According to LDA, the neutral point defect V(Se) (site 1 of 2) in Y6GeP2Se3 (space group No. 2) (36-atom simulation cell, with respect to the elemental phases) (remark: doubtful: it includes the strain energy of another functional's geometry) has a formation energy of 4.7 eV.
According to PBEsol, the neutral point defect Ga(Os) in OsGa2 (space group No. 70) (36-atom host supercell, Ga-rich regime) has a formation energy of 2.4 eV.